DFT results

gadolinium orthoaluminate perovskite, calculated at 600 K by DFT (r2SCAN) → upper cut-off frequency enclosing 50% of the integrated spectral thermal conductivity κ(ω) 71 1/cm, upper cut-off frequency enclosing 90% of the integrated spectral thermal conductivity κ(ω) 457 1/cm
Ca3Ir(CN)3 (space group P6_3/m), conduction electrons by r²SCAN + SOC (remark: The undoped crystal's own electrons and holes change the coefficient by 10 μV/K or more up to 10¹⁸ per cm³ at 900 K, and the second set's often at heavier doping and lower temperature too. Those values hang on the gap, and on giving electrons and holes the same relaxation time. r2SCAN usually makes a gap too narrow. HSE06 gives these bands a gap of 1.43 eV) → thermoelectric power at 900 K and a carrier density of 1e+18 cm⁻³ -470 μV K⁻¹, thermoelectric power at 900 K and a carrier density of 1e+19 cm⁻³ -406 μV K⁻¹, thermoelectric power at 900 K and a carrier density of 1e+20 cm⁻³ -219 μV K⁻¹, thermoelectric power at 900 K and a carrier density of 1e+21 cm⁻³ -72 μV K⁻¹
ZnWN2 (space group P6_3mc), calculated at 600 K by DFT (r2SCAN) → percentage ratio of third-order to harmonic forces under classical thermal sampling 16, percent of heat-carrying phonon scattering due to four-phonon processes 19, coherences' conductivity κC as a percentage of total lattice thermal conductivity 2
YNiGe2 (space group Cmcm) by DFT (r2SCAN) → TCR at 300 K 0.36 % per K, resistivity ρ at T = 77 K 4.4 μΩ-cm, electrical resistivity ρ at 300 K of a 8 nm wire oriented along the most favourable of the three axes 37 μΩ-cm, current-weighted MFP at 300 K 6.1 nm, Drude scattering time τ at 300 K 8.8 fs, electronic contribution to the thermal conductivity at 300 K (Wiedemann–Franz law) 28 W/mK
germanium monophosphide (GeP) (space group R3m), calculated at 300 K by r²SCAN+rVV10 → median mean free path (MFP) of heat-conducting phonons 180 nm, median group speed of heat-conducting phonon modes 3.1 km s⁻¹, κ-weighted median phonon relaxation time 52 ps
Ba(IO3)2 (space group C2/c), at 300 K by DFT (r2SCAN) → percentage ratio of third-order to harmonic forces under classical thermal sampling 16, percent of heat-carrying phonon scattering due to four-phonon processes 13, coherences' conductivity κC as a percentage of total lattice thermal conductivity 19
O3-type sodium chromium oxide, calculated at 600 K by r²SCAN+U → frequency below which phonons contribute 50% of κL in 100 nm grains 177 1/cm, frequency below which phonons contribute 90% of κL in 100 nm grains 331 1/cm
Ba2GaSbO6 (space group Fm-3m) by DFT (r2SCAN) → high-frequency edge of the phonon DOS 720 1/cm, phonon band center 301 1/cm, Debye temperature from the mean phonon frequency 578 K, max. phononic bandgap width 67 1/cm, phonon zero-point energy EZP 56.0 meV/atom, specific isochoric heat capacity cv at T = 298 K 0.364 J/(g K)
As5Te7I (space group Cm), conduction electrons by r²SCAN + SOC (remark: The undoped crystal's own electrons and holes change the coefficient by 10 μV/K or more up to 10¹⁹ per cm³ at 600 K and up to 10²⁰ at 900 K, and the second set's often at heavier doping and lower temperature too. Those values hang on the gap, and on giving electrons and holes the same relaxation time. r2SCAN usually makes a gap too narrow. HSE06 gives these bands a gap of 0.57 eV) → thermoelectric power at 900 K and a carrier density of 1e+18 cm⁻³ -166 μV K⁻¹, thermoelectric power at 900 K and a carrier density of 1e+19 cm⁻³ -206 μV K⁻¹, thermoelectric power at 900 K and a carrier density of 1e+20 cm⁻³ -216 μV K⁻¹, thermoelectric power at 900 K and a carrier density of 1e+21 cm⁻³ -83 μV K⁻¹
γ-BaAlF5 (space group P21) by DFT (r2SCAN) (remark: signs depend on the cell's orientation) → piezoelectric polarisation per unit strain, e34 -0.11 C m⁻², piezoelectric polarisation per unit strain, e36 0.22 C m⁻²
NiV2Se4 (space group C2/m) by DFT (r2SCAN) → magnetic moment 0.00 Bohr magnetons per atom
Pd2ZrO6 (space group P-31m) by DFT (r2SCAN) → 298 K rms displacement ⟨u_c²⟩^(1/2) of palladium atoms 0.055 Å, √⟨u_⊥c²⟩ of Pd at 298 K 0.048 Å, 298 K rms displacement ⟨u_c²⟩^(1/2) of zirconium atoms 0.055 Å, √⟨u_⊥c²⟩ of Zr at 298 K 0.060 Å, 298 K rms displacement ⟨u_c²⟩^(1/2) of oxygen atoms 0.075 Å, √⟨u_⊥c²⟩ of O at 298 K 0.071 Å